Task: estimate the optB88-vdW result for a Se atom occupying an As lattice site (SeAs) (site 1 of 2) in As5In8N3 [I-4m2, tetragonal] (on 1 of 10 sublattice sites).
Answer: density of states within about 0.4 eV of the Fermi level 0.147 states/eV per atom

Q: What does PET-OMAD-S (machine-learned potential) give for ordered PbSnSe0.5Te0.75S0.75 [C2/m, monoclinic]?
A: The bulk modulus is 48 GPa.

Task: estimate the hybrid DFT (HSE06) result for a neutral Cu interstitial in ZrVO4 [P2/c] (24-atom cell, from the pure elements) (remark: doubtful: it includes the strain energy of another functional's geometry).
Answer: formation energy 3.0 eV

Q: What does MS0 give for a neutral missing Ag atom (VAg) in AgNi4Zr [F-43m, cubic] (24-atom simulation cell, with respect to the elemental phases) (remark: doubtful: it includes the strain energy of another functional's geometry)?
A: The formation energy is 1.9 eV.